Calculated properties

crystal & space group & case & functional & remark & result \\
\hline
gas-phase dissociative ionization e⁻ + ZnEt(SH) → Zn(SH) + C2H5⁺ + 2 e⁻ & - & - & CCSD(T)//ωB97X-D3(BJ) & not checked against measurements & thermochemical reaction threshold ΔE(0 K) 11.10 eV \\
corundum (Al$_{2}$O$_{3}$) & - & hydrogen–vacancy defect pair (H$_\text{i}$–V$_\text{O}$), charge 0, spin 1/2, about C1 symmetry, nucleus: Al with 5 O at 1.85 to 2.07 Å, 2.72 Å from the atom with the most spin & r2SCAN on HSE06 geometries & this charge is never the stable one & aluminum-27 nuclear quadrupole coupling eQV_zz/h 4.43 MHz; Voronoi atomic spin population ρ 0.150 electrons \\
the gas-phase reaction Al(CH3)3 + B(OH)(OSiH3)2 → Al(OB(OSiH3)2)(CH3)2 + CH4 & - & second reactant: a molecular model of boron's hydroxyl; surface modeled: silica & ωB97X-D3(BJ) & - & length of the reacting Al–C bond in the first reactant 1.96 Å; Mayer's bond order for the reacting aluminum-carbon bond in the first-listed reactant 1.05; Hirshfeld stockholder charge of the first reactant's aluminum atom 0.59 e; separation between the H and O atoms of the second reactant's reacting bond 0.96 Å; Mayer bond order of the reacting H-O bond in the second reactant 0.91 \\
otherwise chlorine-covered silicon (001)-(2×1) surface & - & reaction H2Se(g) → SeH* + H* (dissociative adsorption) at the two atoms of one dimer (bare Si and bare Si), periodic surface cell, 2.36 nm² & r2SCAN+rVV10 & not checked against measurements & adsorption energy before reaction (negative if bound) -1.21 eV; reaction energy relative to the separated reactants -2.92 eV \\
amorphous Si3N4 with 4.3 NH2 and 4.3 NH per nm², carrying the product of Ru(dmbd)(CO)3 → Ru(dmbd)(CO)2* + CO & - & H2 adsorbed, simulation cell cross-section 1.16 nm² & ωB97M-V//r2SCAN+rVV10 & not checked against measurements; one patch of a glass that a learned potential made; the slab has a lower form & adsorption energy for molecular (undissociated) adsorption, negative if favourable -0.10 eV \\
threefold-coordinated Ga atom with one dangling bond and three As neighbours, near the interface between HfO$_{2}$ and GaAs(110) & - & 0.9 Å into the GaAs from interface 1, the upper (110) face of GaAs against HfO2, Fermi level at the VBM of GaAs, against H2 molecules & HISS & one site in one model; not checked against measurements & formation energy starting from the H-saturated site, charge state q = +1 -0.29 eV; formation energy starting from the H-saturated site, charge state q = 0 0.93 eV; formation energy starting from the H-saturated site, charge state q = -1 2.29 eV \\
gaseous InCl2Br & - & name: bromodichloroindium & binary-encounter-Bethe (BEB) theory on Hartree-Fock orbitals with an ωB97M-V threshold & not checked against measurements & peak value of the total electron ionisation cross-section Q$_{ion}$ 13.1 Å²; electron energy at the ionization cross section maximum 71 eV \\
amorphous indium gallium oxide with an atomic In:Ga ratio of 1:1 & - & In atom (bonded to 5 O at 2.06 to 2.15 Å), pristine structure from quench run 1 & r2SCAN & such values missed their lab check, which had only other elements; a learned potential made the glass & QCC C_Q for In-115 260 MHz; η (EFG) 0.66 \\
clean (0001) surface of ruthenium & - & reaction Hf(NO3)4 → HfN4O12* (with its ring open) at a full inhibitor layer of acetic acid (bound by AcOH → C2H3O2* + ½ H2; 7.6 per nm²), at a gas pressure of 10 Pa, in a 1.57 nm² simulation cell & transition-state theory on optB88-vdW//r2SCAN+rVV10 & not checked against measurements; a product has no bond to the surface, and might desorb; an inhibitor lifts off the surface, over an unknown barrier; includes a rearrangement of the surface; the inhibitors move aside, over an unknown barrier; with estimated vibrations & log10 of the back-reaction rate constant in s⁻¹ at 250 °C -5.7 \\
oxygen vacancy in amorphous mixed Ga–Zn oxide, metal ratio Ga:Zn = 1:1 & - & 162-atom cell, configuration 6, Fermi energy at the conduction band edge, ½O$_{2}$ reference & HISS & a learned potential made the glass; not checked against measurements & E$_{form}$,min + E$_{mig}$ (long-range), charge +2 6.25 eV \\
Si$_{2}$W & I4/mmm, No. 139 & migration of the cobalt interstitial & PBEsol on r2SCAN geometries & not checked against measurements; may not be converged with the cell's size & highest saddle-point energy along the Co diffusion path relative to bulk Co 5.83 eV \\
the gas-phase reaction CH2F2 → CHF2 + H & - & - & a collision-limit estimate on ωB97M-V//PBE0-D3(BJ) with Lindemann falloff & not checked against measurements & log10 of the upper-bound rate coefficient in s⁻¹ (300 °C, 100 Pa N$_{2}$ buffer gas) -24.6 \\
Ta self-diffusion in bulk bcc Ta & - & - & RPBE & the same calculation in r2SCAN missed its lab check & diffusion activation energy Q, including any defect formation 3.58 eV \\
H⁺ release from aqueous [CuF(H$_{2}$O)$_{5}$]⁺ with elimination of H$_{2}$O to form dissolved [CuF(OH)(H$_{2}$O)$_{3}$] & - & - & PBE0-D3(BJ)/SMD//B3LYP-D4 with no outer waters and a literature proton hydration energy & the same calculation in ωB97M-V/SMD missed its lab check; the method's mean absolute error on like measurements is 4.1 log units & acid dissociation exponent at 25 °C 7.6 \\
BH$_{3}$(ads) → BH$_{2}$(ads) + H(ads) on Mo(110) at a (CH$_{3}$)$_{3}$CN precoverage of 1.7 nm⁻² & - & cell cross-section 1.75 nm^2 & r2SCAN+rVV10//rev-vdW-DF2 & the same calculation in rev-vdW-DF2 missed its lab check on clean surfaces' barriers; the clean surface's cell may differ in width & change in transition-state energy from the clean surface, with both energies relative to the gas -0.12 eV \\
Cu & Fm$\bar{3}$m, No. 225 & substitutional Cr solute on the Cu site at a coherent (111) twin boundary & r2SCAN & not checked against measurements & ΔE$_{seg}$ (site adjacent to the fault plane, nearest position, negative = segregation favored) -0.001 eV; segregation energy at the lowest-energy site near the fault (negative = bound) -0.005 eV \\